| compound | space group | system | expt. | functional | remark | result |
|---|---|---|---|---|---|---|
| HgCu$_2$SiSTe$_3$ | Cm, #8 | arsenic replacing tellurium ($\mathrm{As_{Te}}$) (site 1 of 2), 1 in 12 | - | PET-OMat-S+D3(BJ) (machine-learned potential) | - | substitution energy 0.4 eV |
| PdTa$_2$ | Fmmm, #69 | (001) surface, 12.8 Å film | - | rev-vdW-DF2 | doubtful: it includes the strain energy of another functional's geometry | surface energy 3.5 J/m2 |
| Ni$_2$PtMo | I-4m2, #119 | - | - | r²SCAN | - | lattice constant a 3.644 Å; lattice constant c 7.728 Å; density 13.22 g/cm³; mean distance to the nearest neighbour 2.577 Å; shortest distance between two atoms 2.577 Å |
| PdGaO2 | R-3m | - | - | GGA-PBEsol | - | formation energy -1.3 eV/atom |
| Al$_4$CuTi$_2$ | R3m, #160 | (11-20) surface, 7.0 Å film | - | PET-MAD-S 1.6 (machine-learned potential) | - | surface energy 1.5 J/m2 |
| ScTi2Ru3 | P4/mmm | - | - | PET-MAD-S 1.6 (machine-learned potential) | - | volume 15 Å³/atom |
| ordered AlP$_{0.8}$Sb$_{0.2}$ | I-4, #82 | neutral phosphorus self-interstitial ($\mathrm{P_{i}}$), 40-atom cell | - | r2SCAN+rVV10 | - | net spin moment of the cell 1 μB; largest spin moment on one atom 0.271 μB |
| Sr$_3$SeTe$_2$ | Immm, #71 | (001) surface, 6.9 Å film | - | optB88-vdW | doubtful: it includes the strain energy of another functional's geometry | surface energy 0.8 J/m2 |
| Ti5Co3Al2 | P4/mmm | (110) surface, 8.1 Å film | - | r²SCAN | doubtful: two programs disagree under PBEsol | magnetic moment 0.3 μB/atom |
| Ga$_6$N$_5$Sb | Pm, #6 | neutral gallium vacancy ($\mathrm{V_{Ga}}$) (site 3 of 6), 24-atom cell | - | SOGGA | - | density of states within about 0.4 eV of the Fermi level 0.115 states/eV per atom |
| NiCo$_2$Y$_3$ | P4/mmm, #123 | - | - | HSE | - | magnetic moment 0.2 μB/atom |
| AuPtRh$_2$Mg$_4$ | R-3m, #166 | neutral rhodium vacancy ($\mathrm{V_{Rh}}$), 32-atom cell | - | TASK | - | density of states within about 0.4 eV of the Fermi level 0.276 states/eV per atom |
| Mo3Al2C | P4132 | Cu substituting for Mo, 1 in 12 | - | MS0 | - | density of states within about 0.4 eV of the Fermi level 0.531 states/eV per atom |
| Mg2NiS3O | Amm2 | - | - | PBEsol+U | - | density of states within about 0.4 eV of the Fermi level 0.290 states/eV per atom |
| YGaAl2N4 | Pm | neutral N vacancy (next to 3 Al), 32-atom cell | - | DFT-LDA | - | net spin moment of the cell 1 μB; largest spin moment on one atom 0.320 μB |
| AuCuSi | F-43m | neutral O interstitial, 24-atom cell, from the pure elements | - | vdW-DF2 | doubtful: it includes the strain energy of another functional's geometry | formation energy -0.6 eV |
| B3 BeS | - | bismuth replacing sulfur ($\mathrm{Bi_{S}}$), 1 in 27 | undoped BeS (F-43m): band gap 5.5 eV | HISS | - | theoretical widest gap near the Fermi level 2.219 eV; theoretical gap between filled and empty levels 0.000 eV; net spin moment of the cell 1 μB; largest spin moment on one atom 0.200 μB |
| Cr$_3$B$_2$ | P4/mbm, #127 | neutral hydrogen in an interstitial position ($\mathrm{H_{i}}$), 30-atom cell | - | GGA-PBEsol | - | density of states within about 0.4 eV of the Fermi level 0.765 states/eV per atom |
| blue gold (In$_2$Au) | - | ruthenium replacing indium ($\mathrm{Ru_{In}}$), 25% Ru | - | r2SCAN+rVV10 | - | density of states within about 0.4 eV of the Fermi level 0.660 states/eV per atom |
| Sr2Zn3InAl4 | C222 | Ga substituting for Zn (4-fold site), 1 in 9 | - | r2SCAN+rVV10 | doubtful: it includes the strain energy of another functional's geometry | substitution energy -0.2 eV |
| Zn$_3$SSe$_2$ | I-4m2, #119 | (100) surface, 5.9 Å film | - | GGA-PBEsol | - | electron affinity 3.7 eV |
| Fe6Co | R-3m | (0001) surface, 5.7 Å film | - | HISS | - | theoretical band gap 0.0 eV |
| RuMo$_2$Te$_4$ | P-1, #2 | (010) surface, 13.9 Å film | - | HSE | - | ionization potential 5.0 eV |
| AgAu$_4$Mn | P4/mmm, #123 | - | - | vdW-DF-C09 | not the ground state | density of states within about 0.2 eV of the Fermi level 0.380 states/eV per atom; spin polarisation near the Fermi level -23.31 %; largest spin moment on one atom 4.012 μB |
| Al$_5$Cu$_2$CoRu | Imm2, #44 | - | - | r²SCAN | - | magnetic moment 0.2 μB/atom |
| WSi2C3 | Imm2 | (100) surface, 4.6 Å film | - | r²SCAN | - | surface energy 2.0 J/m2 |
| MnCs$_2$F$_5$ | P4/mmm, #123 | zinc replacing manganese ($\mathrm{Zn_{Mn}}$), 1 in 4 | - | r²SCAN | not the ground state; doubtful: two programs disagree under PBEsol | substitution energy 1.9 eV |
| Al$_2$NiO$_4$ | I4$_1$/amd, #141 | ruthenium replacing aluminum ($\mathrm{Ru_{Al}}$), 1 in 8 | - | r²SCAN | doubtful: the reference from which the result counts may be unsound | substitution energy 4.7 eV |
| AlCuCa | Pnma, #62 | (100) surface, 10.5 Å film | - | GAM | - | work function 3.7 eV |
| Al$_2$MgSe$_4$ | R-3m, #166 | - | - | HSE06+D3 | - | theoretical smallest direct gap 2.154 eV; hole mass (harmonic mean over directions) 0.780 m_e |
| NbRb$_2$O$_3$F | - | (100) film, about 10 Å thick, with Cs for the outermost Rb | - | GGA-PBEsol | - | electron affinity 3.2 eV |
| Ru$_4$Ca$_4$B$_3$C | I4mm, #107 | - | - | SCAN | - | density of states within about 0.4 eV of the Fermi level 0.519 states/eV per atom |